Simulation summary

NaAl2Ge [I4/mmm] was studied in DFT-r2SCAN, where its ratio of the middle to the lowest plasma frequency equals 11.2.

Cs3Cd4As4 [I4/mmm] was studied in DFT-r2SCAN, where its ratio of the middle to the lowest plasma frequency equals 7.4.

KYNi3As3O [No. 123] was studied in DFT-r2SCAN, where its ratio of the middle to the lowest plasma frequency equals 14.5.

La2C2I [No. 2] was studied in DFT-r2SCAN, where its ratio of the middle to the lowest plasma frequency equals 10.9.

Cs2Nb3Sn5Br [No. 164] was studied in DFT-r2SCAN, where its ratio of the middle to the lowest plasma frequency equals 12.3.